Crystal, System, Theory, Result
fourth intermediate in the aqueous cleavage of the Si-N bond of Si(NHSiH3)(NH2)2-NHSiH3 (a cluster model of silicon nitride) by HF with H3O⁺, "3 further explicit waters, etchant at 1 mol/L, its parts already together, associative path; at this point: adduct", B3LYP-D4/C-PCM, Si-N distance (bond to the leaving group) 1.982 Å
second transition state in the aqueous cleavage of the Si-N bond of Si(NH2)F2-N(SiH3)2 (a cluster model of silicon nitride) by water, "3 further explicit waters, in pure water, associative path; at this point: 3 H transfers", B3LYP-D4/C-PCM, Si-N distance (bond to the leaving group) 1.758 Å; magnitude of the imaginary frequency 462 cm-1
gas-phase reaction Si(CH3)3(N(CH3)2) + SiH3OH → Si(CH3)3(OSiH3) + HN(CH3)2, "second reactant: a molecular model of a lone silanol, in its smallest model; surface modeled: silica", ωB97X-D3(BJ), Si-N distance (reacting bond in the first reactant) 1.74 Å; Si-N Mayer bond order (reacting bond in the first reactant) 1.07; Hirshfeld charge on the Si in the first reactant 0.41 e; H-O distance (reacting bond in the second reactant) 0.96 Å; H-O Mayer bond order (reacting bond in the second reactant) 0.94
the second transition state in the aqueous cleavage of the Si-N bond of Si(NH2)3-N(CH3)2 (a cluster model of SiCN) by water (helped by H3PO4), "3 further explicit waters, etchant at 1 mol/L, associative path; at this point: 2 H transfers", B3LYP-D4/C-PCM, Si-N distance (bond to the leaving group) 1.985 Å; magnitude of the imaginary frequency 665 cm-1
third activated complex formed as the OH⁻ ion breaks the Si–N bond of Si(NHSiH3)(NH2)2-NHSiH3 (a cluster mimicking silicon nitride) in aqueous solution, "3 further explicit waters, etchant at 1 mol/L, associative path; at this point: Si-N breaks", B3LYP-D4/C-PCM, Si-N distance (bond to the leaving group) 2.457 Å; magnitude of the imaginary frequency 98 cm-1
second intermediate in the aqueous cleavage of the Si-N bond of Si(NH2)3-N(CH3)SiH3 (a cluster model of SiCN) by HF with H3O⁺, "3 further explicit waters, etchant at 1 mol/L, its parts already together, associative path; at this point: adduct", B3LYP-D4/C-PCM, Si-N distance (bond to the leaving group) 1.779 Å
second intermediate in the aqueous cleavage of the Si-N bond of Si(OH)3-NH2 (a cluster model of silicon nitride) by F⁻, "1 further explicit water, etchant at 1 mol/L, associative path; at this point: adduct", B3LYP-D4/C-PCM, Si-N distance (bond to the leaving group) 1.974 Å; Si-F distance (new bond) 1.724 Å; angle between the new bond and the bond to the leaving group 176 degrees
first transition state in the aqueous cleavage of the Si-N bond of SiF3-NHSiH3 (a cluster model of silicon nitride) by acid hydrolysis with H3O⁺, "3 further explicit waters, etchant at 1 mol/L, associative path; at this point: Si-O forms", B3LYP-D4/C-PCM, Si-N distance (bond to the leaving group) 1.683 Å; magnitude of the imaginary frequency 128 cm-1; Si-O distance (forming bond) 2.300 Å; angle between the forming bond and the bond to the leaving group 83 degrees
the fifth transition state in the aqueous cleavage of the Si-N bond of Si(NH2)2F-NH2 (a cluster model of silicon nitride) by water (helped by H3PO4), "3 further explicit waters, etchant at 1 mol/L, associative path; at this point: Si-N breaks", B3LYP-D4/C-PCM, Si-N distance (bond to the leaving group) 3.008 Å; magnitude of the imaginary frequency 102 cm-1
second intermediate in the aqueous cleavage of the Si-N bond of SiH(NH2)2-NHSiH3 (a cluster model of hydrogen-rich nitride or polysilazane) by water, "3 further explicit waters, in pure water, associative path; at this point: adduct", B3LYP-D4/C-PCM, Si-N distance (bond to the leaving group) 2.003 Å; Si-O distance (new bond) 1.645 Å; angle between the new bond and the bond to the leaving group 95 degrees
the second transition state in the aqueous cleavage of the Si-N bond of Si(OPO(OH)2)(OH)2-NHSiH3 (a cluster model of nitride in phosphoric acid) by acid hydrolysis with H3O⁺, "3 further explicit waters, etchant at 1 mol/L, associative path; at this point: H transfer", B3LYP-D4/C-PCM, Si-N distance (bond to the leaving group) 1.960 Å; magnitude of the imaginary frequency 628 cm-1
second transition state in the aqueous cleavage of the Si-N bond of Si(OSiH3)2(OH)-NHSiH3 (a cluster model of silicon oxynitride) by acid hydrolysis with H3O⁺, "3 further explicit waters, etchant at 1 mol/L, associative path; at this point: Si-N breaks and H transfer", B3LYP-D4/C-PCM, Si-N distance (bond to the leaving group) 2.524 Å; magnitude of the imaginary frequency 162 cm-1
fifth transition state in the aqueous cleavage of the Si-N bond of Si(NH2)3-NHSi(NH2)3 (a cluster model of silicon nitride) by acid hydrolysis with H3O⁺, "3 further explicit waters, etchant at 1 mol/L, associative path; at this point: H transfer", B3LYP-D4/C-PCM, Si-N distance (bond to the leaving group) 1.873 Å; magnitude of the imaginary frequency 999 cm-1
second intermediate (IM2) in Si-N bond cleavage by H2SO4(aq) in silicon nitride modeled as the cluster Si(NHSiH3)2(OH)-NHSiH3, "3 further explicit waters, etchant at 1 mol/L, its parts already together, associative path; at this point: adduct", B3LYP-D4/C-PCM, Si-N distance (bond to the leaving group) 2.024 Å
the fourth transition state in the aqueous cleavage of the Si-N bond of Si(NH2)3-NHSiH3 (a cluster model of silicon nitride) by HF with H3PO4, "3 further explicit waters, etchant at 1 mol/L, its parts already together, associative path; at this point: H transfer", B3LYP-D4/C-PCM, Si-N distance (bond to the leaving group) 1.775 Å; magnitude of the imaginary frequency 477 cm-1
first transition state in the aqueous cleavage of the Si-N bond of Si(CH3)2(NH2)-NHSiH3 (a cluster model of SiCN) by acid hydrolysis with H3O⁺, "3 further explicit waters, etchant at 1 mol/L, associative path; at this point: Si-O forms and 2 H transfers", B3LYP-D4/C-PCM, Si-N distance (bond to the leaving group) 1.749 Å; magnitude of the imaginary frequency 364 cm-1; Si-O distance (forming bond) 1.816 Å; angle between the forming bond and the bond to the leaving group 94 degrees
the second intermediate in the aqueous cleavage of the Si-N bond of Si(NH2)2(OH)-N(SiH3)2 (a cluster model of silicon nitride) by HF, "3 further explicit waters, etchant at 1 mol/L, associative path; at this point: adduct", B3LYP-D4/C-PCM, Si-N distance (bond to the leaving group) 1.744 Å; Si-F distance (new bond) 1.649 Å; angle between the new bond and the bond to the leaving group 114 degrees
Si(NH2)3–NHCH3 in aqueous solution, "reactant, before attack at the bond written as a dash", B3LYP-D4/C-PCM, Si-N distance (bond to the leaving group) 1.722 Å
gas-phase reaction Si(CH3)2(N(CH3)2)2 + Si(NH2)(OSiH3)3 → Si(CH3)2(N(CH3)2)(NHSi(OSiH3)3) + HN(CH3)2, second reactant: a molecular model of an amino group on oxide; surface modeled: silicon oxynitride, ωB97X-D3(BJ), Si-N distance (reacting bond in the first reactant) 1.73 Å; Si-N Mayer bond order (reacting bond in the first reactant) 1.09; Hirshfeld charge on the Si in the first reactant 0.43 e; H-N distance (reacting bond in the second reactant) 1.01 Å; H-N Mayer bond order (reacting bond in the second reactant) 0.93
second transition state for Si–N bond breaking in aqueous SiCN etching by H2O with the aid of H3PO4 (cluster model Si(CH2SiH3)(OH)2-NHSiH3), "3 further explicit waters, etchant at 1 mol/L, associative path; at this point: H transfer", B3LYP-D4/C-PCM, Si-N distance (bond to the leaving group) 2.066 Å; magnitude of the imaginary frequency 637 cm-1
the fifth transition state in the aqueous cleavage of the Si-N bond of Si(NH2)2(OH)-NHSiH3 (a cluster model of silicon nitride) by water (helped by F⁻), "3 further explicit waters, etchant at 1 mol/L, associative path; at this point: Si-N breaks", B3LYP-D4/C-PCM, Si-N distance (bond to the leaving group) 2.397 Å; magnitude of the imaginary frequency 161 cm-1
third intermediate in the aqueous cleavage of the Si-N bond of Si(NH2)2-NH in the ring Si(NH2)2NH(SiH2NH) (a cluster model of silicon nitride) by water (helped by H3PO4), "3 further explicit waters, etchant at 1 mol/L, associative path; at this point: adduct", B3LYP-D4/C-PCM, Si-N distance (bond to the leaving group) 2.026 Å; Si-O distance (new bond) 1.627 Å; angle between the new bond and the bond to the leaving group 94 degrees
fourth intermediate in the aqueous cleavage of the Si-N bond of SiH(NH2)2-NHSiH3 (a cluster model of hydrogen-rich nitride or polysilazane) by acid hydrolysis with H3O⁺, "3 further explicit waters, etchant at 1 mol/L, associative path; at this point: adduct", B3LYP-D4/C-PCM, Si-N distance (bond to the leaving group) 1.799 Å
first intermediate in the aqueous cleavage of the Si-N bond of Si(OSiH3)(NH2)2-NHSiH3 (a cluster model of silicon oxynitride) by HF2⁻, "3 further explicit waters, etchant at 1 mol/L, associative path; at this point: adduct", B3LYP-D4/C-PCM, Si-N distance (bond to the leaving group) 1.731 Å; Si-F distance (new bond) 1.738 Å; angle between the new bond and the bond to the leaving group 90 degrees